First-principles data

crystal, space group, method, result
Zr12In2BiSb, #202, PET-OMAD-S (machine-learned potential), shear modulus (Hill average) 35.36 GPa; Young's modulus (Hill average) 94.44 GPa; highest zone-centre vibration of the computed cell 207.8 cm⁻¹; energy of mixing from Zr6InBi and Zr6InSb in the Pm-3 structure -1.384 meV/atom; Poisson's ratio (Hill average) 0.336; longitudinal speed of sound in a polycrystal 4.244 km/s
CsZnCd3PAs2, #69, SevenNet-l3i5 (machine-learned potential), shear modulus (Hill average) 10.77 GPa; Young's modulus (Hill average) 28.32 GPa; highest zone-centre vibration of the computed cell 222.3 cm⁻¹; Poisson's ratio (Hill average) 0.315; longitudinal speed of sound in a polycrystal 2.688 km/s; transverse speed of sound in a polycrystal 1.397 km/s